[HSE06-D3(BJ)//r²SCAN+rVV10] amorphous SiO2 with 4.1×10¹⁴ OH/cm², reaction [C2H3O2]* + HfI4 → I* + [C2H3O2]HfI3 at a full inhibitor layer of acetic acid (bound by AcOH + OH* → C2H3O2* + H2O; 3.4 per nm²), less one molecule per cell,, supercell area of 1.45 nm² (remark: not checked against measurements; one patch of a glass that a learned potential made; the slab has a lower form): E_TS relative to the separated reactants = 0.14 eV, activation energy from the adsorbed state = 1.72 eV, E(separated products) − E(separated reactants) = 0.23 eV